First-principles data

AlGe$_{2}$Si$_{2}$As(0001) surface (P3m1)
functional: DFT (r2SCAN)
remark: may be polar
surface energy γ: 1.44 J m⁻²

HgZnSi$_{2}$P$_{4}$(101) surface (I$\bar{4}$)
functional: DFT (r2SCAN)
remark: may be polar
surface energy γ: 0.98 J m⁻²

CsRbIr$_{2}$Ta$_{2}$O$_{12}$(011) surface (Imm2)
functional: DFT (r2SCAN)
remark: may be polar
surface energy γ: 0.81 J m⁻²

NaGeN(10$\bar{1}$0) surface (P6$_{3}$mc)
functional: DFT (r2SCAN)
surface energy γ: 0.95 J m⁻²

lanthanum copper zinc phosphide (LaCuZnP$_{2}$) (P3m1), (01$\bar{1}$2) slab
functional: DFT (r2SCAN)
surface energy γ: 0.71 J m⁻²

lithium copper germanide (Li$_{5}$Cu$_{2}$Ge$_{2}$) (P$\bar{3}$m1), (0001) slab
functional: DFT (r2SCAN)
surface energy γ: 0.43 J m⁻²

Fe-Cu compound FeCu (P4/mmm), (100) slab
functional: DFT (r2SCAN)
surface energy γ: 2.26 J m⁻²

Pb4Bi3 (R-3), (4-3-11) surface
functional: r2SCAN+rVV10
surface energy γ: 0.43 J m⁻²

Mg2HfZr3N6 (P3m1), (01-12) surface
functional: DFT (r2SCAN)
surface energy γ: 1.94 J m⁻²

lithium boride (Li$_{2}$B) (R3m), (0001) slab
functional: r2SCAN+rVV10
surface energy γ: 0.39 J m⁻²

barium zinc gallium nitride (Ba$_{4}$ZnGaN$_{4}$) (P$\bar{1}$), (100) slab
functional: r2SCAN+rVV10
surface energy γ: 0.71 J m⁻²

TlPO3 (P212121), (011) surface
functional: DFT (r2SCAN)
remark: perhaps lowered by a distortion
surface energy γ: 0.24 J m⁻²

K-Au compound KAu$_{5}$ (P6/mmm), (11$\bar{2}$0) slab
functional: DFT (r2SCAN)
surface energy γ: 0.84 J m⁻²

manganese osmium nitride (Mn$_{2}$OsN) (P$\bar{6}$m2), (0001) slab, no spin
functional: DFT (r2SCAN)
surface energy γ: 2.69 J m⁻²

rubidium thallium phosphide (Rb$_{2}$TlP$_{7}$) (Cc), (110) slab
functional: r2SCAN+rVV10
remark: perhaps lowered by a distortion
surface energy γ: 0.33 J m⁻²

silver magnesium cadmium iodide (Ag$_{2}$Mg$_{5}$Cd$_{3}$I$_{18}$) (P321), (0001) slab
functional: r2SCAN+rVV10
surface energy γ: 0.10 J m⁻²

potassium gallium tin phosphide (KGa$_{3}$SnP$_{4}$) (P3m1), (01$\bar{1}$3) slab
functional: r2SCAN+rVV10
remark: may be polar
surface energy γ: 0.98 J m⁻²

Fe-Sn compound Fe$_{9}$Sn (P4/m), (120) slab
functional: DFT (r2SCAN)
surface energy γ: 2.00 J m⁻²

hafnium zirconium iridium antimonide (HfZrIr$_{2}$Sb$_{2}$) (P$\bar{4}$m2), (001) slab
functional: DFT (r2SCAN)
remark: may be polar
surface energy γ: 2.01 J m⁻²

TlHg3Cd3GeAs3Se12 (R3), (10-11) surface
functional: r2SCAN+rVV10
remark: may be polar
surface energy γ: 0.52 J m⁻²

WSbI(11$\bar{2}$0) surface (P6$_{3}$mc)
functional: r2SCAN+rVV10
surface energy γ: 0.28 J m⁻²

magnesium nickel oxide (MgNiO$_{3}$) (R$\bar{3}$), (10$\bar{1}$4) slab, no spin
functional: r2SCAN+rVV10
remark: may be polar
surface energy γ: 2.00 J m⁻²

Ru-Be compound RuBe$_{3}$ (Pnma), (110) slab
functional: DFT (r2SCAN)
surface energy γ: 2.76 J m⁻²

mercury molybdenum oxide (Hg$_{2}$MoO$_{4}$) (P2$_{1}$/c), (101) slab
functional: DFT (r2SCAN)
surface energy γ: 0.29 J m⁻²

(NO)(PF$_{6}$) (P2$_{1}$), (110) slab
functional: r2SCAN+rVV10
surface energy γ: 0.15 J m⁻²

iridium gallium silicide (IrGaSi$_{6}$) (R$\bar{3}$), (3$\bar{2}$$\bar{1}$2) slab
functional: DFT (r2SCAN)
remark: may be polar
surface energy γ: 1.34 J m⁻²

Be$_{3}$SiAs$_{2}$Se$_{2}$(113) surface (P$\bar{4}$m2)
functional: DFT (r2SCAN)
surface energy γ: 0.89 J m⁻²

Fe-Ga compound Fe$_{13}$Ga$_{3}$ (Amm2), (111) slab
functional: DFT (r2SCAN)
surface energy γ: 2.13 J m⁻²

sodium lithium lutetium oxide (Na$_{3}$Li$_{3}$Lu$_{4}$O$_{9}$) (R3m), (11$\bar{2}$0) slab
functional: DFT (r2SCAN)
surface energy γ: 1.17 J m⁻²

barium thorium telluride (Ba$_{2}$ThTe$_{4}$) (Pbam), (110) slab
functional: r2SCAN+rVV10
surface energy γ: 0.51 J m⁻²

Fe2Co (I4/mmm), (105) surface
functional: DFT (r2SCAN)
surface energy γ: 2.79 J m⁻²

BaLa$_{3}$LuSi$_{3}$O$_{13}$(111) surface (P2$_{1}$)
functional: DFT (r2SCAN)
remark: perhaps lowered by a distortion
surface energy γ: 1.17 J m⁻²